Computed values

ZrCoGe(001) surface in Pnma, 10.7-Å-thick slab
functional: hybrid DFT (HSE06)
N(E) within ~0.2 eV of E_F: 0.561 states/eV per atom

In₈Sn₃(110) surface in C2/m, 13.0-Å-thick slab
functional: hybrid DFT (HSE06)
remark: doubtful
N(E) within ~0.2 eV of E_F: 0.393 states/eV per atom

Hf2CoAu in P21/m, (010) surface, 8.3 Å film
functional: DFT (r2SCAN)
N(E) within ~0.2 eV of E_F: 0.748 states/eV per atom

Mg2Pd2Ga3 in C2/m, (001) surface, 6.2 Å film
functional: MS-PBEl
N(E) within ~0.2 eV of E_F: 0.842 states/eV per atom